Simulation summary

ordered Mg0.5Zn0.5Se (P-4m2), P replacing Mg (P(Mg)), atomically ordered alloy by r2SCAN+rVV10 with HSE06 band edges (remark: such peaks were too low in GaN) → emission peak energy for radiative hole capture in charge state 0 0.88 eV
CH3C(CH2)NC(CH2)NC(CH3)CH3 adsorbed on Al/Cu-terminated η2-CuAl(001) (axes b < c < a) by optB88-vdW//rev-vdW-DF2 (remark: the same calculation in rev-vdW-DF2 missed its lab check) → formation energy (gas-phase references: CH4, NH3, H2) 6.23 eV
monoclinic hafnium oxide, W–vacancy defect pair (W(Hf)–V(Hf)), charge -3, spin 1/2, about C1 symmetry, nucleus: O with 1 W at 1.81 Å and 1 Hf at 2.06 Å, 1.81 Å from the atom with the most spin by PBEsol on HSE06 geometries → isotropic hyperfine interaction with the oxygen-17 nucleus 1.95 MHz, ¹⁷O dipolar hyperfine coupling T (A∥ = a_iso + 2T) 2.24 MHz, eQV_zz/h at the ¹⁷O nucleus 2.45 MHz, Voronoi atomic spin population ρ 0.007 electrons
an O vacancy in amorphous In-Al-Zn oxide (In:Al:Zn = 3:1:2), Fermi level at the conduction band minimum, against ½O2 by r2SCAN (remark: a learned potential made the glass; not checked against measurements; some of its traps are shallow in r2SCAN, and may ionise in a larger cell) → formation energy standard deviation among defect sites, charge 0 0.81 eV